{"compound": "germanium", "space_group": "Fd-3m", "system": "tensile axis ∥ [210], all other σ_ij = 0", "method": "r2SCAN", "length of the most stretched Ge–Ge bond at 0% tensile strain [angstrom]": 2.460, "length of the most stretched Ge–Ge bond at 1% tensile strain [angstrom]": 2.468, "length of the most stretched Ge–Ge bond at 2.5% tensile strain [angstrom]": 2.481, "length of the most stretched Ge–Ge bond at 5% tensile strain [angstrom]": 2.504, "length of the most stretched Ge–Ge bond at 7.5% tensile strain [angstrom]": 2.528, "length of the most stretched Ge–Ge bond at 10% tensile strain [angstrom]": 2.553}